Simulation summary

amorphous InGaZnO4 (cooled at 270 K/ps), O atom (bonded to 1 In, 1 Ga and 1 Zn; 3.90 Å from the defect) at interstitial H (charge -1; as H on metal; nearest metals In at 1.9 Å, In at 1.9 Å, Zn at 2.9 Å, Ga at 3.1 Å and Zn at 3.7 Å); HSE06 on r²SCAN geometries (remark: such values missed their lab check; a learned potential made the glass; usually not the lowest form at this charge); ¹⁷O quadrupole coupling constant (C_Q) 5.83 MHz
indium zinc oxide (amorphous, 1 In per 1 Zn), O atom (bonded to 3 In and 1 Zn at 1.98 to 2.28 Å), defect-free, melt-quenched sample 1; r2SCAN meta-GGA (remark: such values missed their lab check; a learned potential made the glass); ¹⁷O quadrupole coupling constant (C_Q) 1.80 MHz; η$_{Q}$ 0.87
indium zinc oxide (amorphous, 1 In per 2 Zn), O atom (bonded to 1 In and 3 Zn; 2.88 Å from the defect) at interstitial H (charge -1; as H on metal; nearest metals Zn at 1.6 Å, In at 2.3 Å, In at 2.5 Å, Zn at 2.8 Å and In at 3.1 Å); HSE06 on r²SCAN geometries (remark: such values missed their lab check; a learned potential made the glass; the structure isn't a minimum in HSE06; usually not the lowest form at this charge; includes a lasting rearrangement of the glass); ¹⁷O quadrupole coupling constant (C_Q) 2.57 MHz
non-crystalline In–Ga–Zn oxide with [In]:[Ga]:[Zn] = 10:1:1, O atom (bonded to 2 In and 1 Ga; 3.95 Å from the defect) at interstitial H (charge -1; as H on metal; nearest metals In at 1.7 Å, In at 2.2 Å, Zn at 2.3 Å, Zn at 3.4 Å and In at 3.5 Å); r2SCAN meta-GGA (remark: such values missed their lab check; a learned potential made the glass; usually not the lowest form at this charge; includes a lasting rearrangement of the glass); ¹⁷O quadrupole coupling constant (C_Q) 3.58 MHz; η$_{Q}$ 0.63
Ga$_{2}$O$_{3}$ in the amorphous state, O atom (bonded to 3 Ga at 1.83 to 1.99 Å) (the 3rd highest in coupling of 3 such), defect-free, melt-quenched sample 2; LAK on r²SCAN geometries (remark: such values missed their lab check; a learned potential made the glass); ¹⁷O quadrupole coupling constant (C_Q) -4.43 MHz
non-crystalline In–Ga–Zn oxide with [In]:[Ga]:[Zn] = 2:2:1, O atom (of a hydroxyl; neighbours Zn at 1.93 Å (which has 4 O), In at 2.13 Å (6 O), In at 2.29 Å (5 O); H at 1.044 Å; 1.04 Å from the defect) at interstitial H (charge -1; as a hydroxyl; nearest metals Zn at 2.3 Å, Ga at 2.4 Å, Ga at 2.4 Å, In at 2.8 Å and In at 2.9 Å); HSE06 on r²SCAN geometries (remark: such values missed their lab check; a learned potential made the glass; it may ionize in a larger cell; metals trap two of the electrons, and in HSE06 such forms are almost never as stable as charge +1); ¹⁷O quadrupole coupling constant (C_Q) -1.85 MHz; η$_{Q}$ 0.80
amorphous Ga-Zn oxide (Ga:Zn = 1:2), O atom (bonded to 2 Ga and 2 Zn; 3.85 Å from the defect) at interstitial H (charge -1; as a hydroxyl; nearest metals Zn at 2.3 Å, Zn at 2.4 Å, Ga at 2.6 Å, Ga at 2.6 Å and Ga at 2.9 Å); LAK on r²SCAN geometries (remark: such values missed their lab check; a learned potential made the glass; metals trap two of the electrons, and in HSE06 such forms are almost never as stable as charge +1); ¹⁷O quadrupole coupling constant (C_Q) 1.98 MHz
amorphous In-Ga-Zn oxide (In:Ga:Zn = 1:1:4), O atom (bonded to 4 Zn at 1.92 to 2.03 Å), defect-free, quenched sample 1; HSE06 on r²SCAN geometries (remark: such values missed their lab check; a learned potential made the glass); ¹⁷O quadrupole coupling constant (C_Q) -2.21 MHz
amorphous In-Zn oxide (In:Zn = 1:3), O atom (bonded to 3 In and 1 Zn; 2.41 Å from the defect) at an O vacancy holding two H (charge +2; as one H on metal and a hydroxyl; the missing O was bonded to 1 In and 3 Zn; nearest metals Zn at 2.0 Å, Zn at 2.3 Å, Zn at 2.4 Å, In at 2.4 Å and Zn at 3.2 Å); LAK on r²SCAN geometries (remark: such values missed their lab check; a learned potential made the glass); ¹⁷O quadrupole coupling constant (C_Q) 1.78 MHz
amorphous In-Ga-Zn oxide (In:Ga:Zn = 2:1:3), O atom (bonded to 1 Ga and 3 Zn; 3.02 Å from the defect) at an O vacancy holding two H (charge +2; as one H on metal and a hydroxyl; the missing O was bonded to 1 In and 2 Zn; nearest metals Zn at 1.9 Å, In at 2.2 Å, Zn at 2.4 Å, In at 3.1 Å and Zn at 3.6 Å); LAK on r²SCAN geometries (remark: such values missed their lab check; a learned potential made the glass); ¹⁷O quadrupole coupling constant (C_Q) 3.08 MHz
non-crystalline In–Ga–Zn oxide with [In]:[Ga]:[Zn] = 3:1:2, O atom (neighbours Ga at 1.84 Å (which has 4 O), Ga at 2.05 Å (5 O), Zn at 2.07 Å (5 O), In at 2.30 Å (4 O); 2.94 Å from the defect) at interstitial H (charge -1; as H on metal; nearest metals In at 1.7 Å, Ga at 2.9 Å, In at 3.0 Å, In at 3.4 Å and In at 3.4 Å); HSE06 on r²SCAN geometries (remark: such values missed their lab check; a learned potential made the glass; usually not the lowest form at this charge); ¹⁷O quadrupole coupling constant (C_Q) -3.32 MHz; η$_{Q}$ 0.61
amorphous In-Ga oxide (In:Ga = 3:1), O atom (bonded to 4 In at 2.12 to 2.27 Å), defect-free, quenched sample 3; HSE06 on r²SCAN geometries (remark: such values missed their lab check; a learned potential made the glass); ¹⁷O quadrupole coupling constant (C_Q) -1.78 MHz
indium gallium oxide (amorphous, 2 In per 1 Ga), O atom (neighbours Ga at 1.92 Å (which has 4 O), Ga at 2.02 Å (4 O), In at 2.32 Å (6 O), In at 2.41 Å (7 O); 2.63 Å from the defect) at an O vacancy holding one H (charge +1; as H on metal; the missing O was bonded to 1 In and 2 Ga; nearest metals Ga at 2.1 Å, Ga at 2.5 Å, In at 3.1 Å, Ga at 3.2 Å and Ga at 3.6 Å); r2SCAN meta-GGA (remark: such values missed their lab check; a learned potential made the glass; the sign means little, as η is near 1); ¹⁷O quadrupole coupling constant (C_Q) 2.74 MHz; η$_{Q}$ 0.85
indium zinc oxide (amorphous, 2 In per 1 Zn), O atom (bonded to 1 In and 3 Zn; 3.34 Å from the defect) at an O vacancy holding one H (charge -1; as H on metal; the missing O was bonded to 3 In and 1 Zn; nearest metals Zn at 1.8 Å, In at 1.8 Å, In at 2.2 Å, Zn at 2.9 Å and In at 3.2 Å); HSE06 on r²SCAN geometries (remark: such values missed their lab check; a learned potential made the glass; it may ionize in a larger cell; metals trap two of the electrons, and in HSE06 such forms are almost never as stable as charge +1); ¹⁷O quadrupole coupling constant (C_Q) 1.51 MHz
amorphous In-Ga-Zn oxide (In:Ga:Zn = 2:1:1), O atom (bonded to 2 In and 2 Zn at 2.07 to 2.18 Å), defect-free, quenched sample 5; r2SCAN meta-GGA (remark: such values missed their lab check; a learned potential made the glass); ¹⁷O quadrupole coupling constant (C_Q) -3.42 MHz; η$_{Q}$ 0.62
non-crystalline In–Ga–Zn oxide with [In]:[Ga]:[Zn] = 1:1:2, O atom (bonded to 1 In, 1 Ga and 1 Zn; 2.58 Å from the defect) at an O vacancy holding one H (charge -1; as H on metal; the missing O was bonded to 1 Ga and 2 Zn; nearest metals Zn at 1.6 Å, Zn at 1.9 Å, Ga at 2.0 Å, Zn at 2.9 Å and Ga at 3.3 Å); r2SCAN meta-GGA (remark: such values missed their lab check; a learned potential made the glass; it may ionize in a larger cell; metals trap two of the electrons, and in HSE06 such forms are almost never as stable as charge +1); ¹⁷O quadrupole coupling constant (C_Q) 5.09 MHz; η$_{Q}$ 0.66